{"formula": "gas-phase ion-pair dissociation e⁻ + SeOCl → SeO⁺ + Cl⁻ + e⁻", "xc": "r2SCAN-D4//ωB97X-D3(BJ)", "remark": "not checked against measurements", "0 K thermochemical limit for the reaction [eV]": 9.01}
{"formula": "perovskite cell of 4 SrTiO3 units with 3 of its strontium atoms replaced by barium", "case": "lowest arrangement found, (110) film at -2% biaxial strain, space group Pmm2, pseudocubic axes a ≤ b", "xc": "PBEsol", "remark": "the same calculation in PBEsol on the r2SCAN+rVV10 structure missed its lab check; for one orientation of the dopants", "ε∞,aa": 6.06, "high-frequency relative permittivity ε∞ in the b direction": 6.06, "c-axis electronic dielectric constant": 6.41}